DFT results

[r²SCAN] Nb6IrAu (Pm-3, cubic), (321) slab: surface energy σ = 2.6 J m⁻²
[r²SCAN] LaCuCdAs2 (P3m1, trigonal): shear modulus = 23 GPa, Young's modulus = 62 GPa
[HSE06] Ba3Zr2O7 (I4/mmm, tetragonal): calculated minimum direct energy gap = 4.85 eV
[r²SCAN] Cu2AlSe3 (Cc, monoclinic): atomic volume = 21 A^3/atom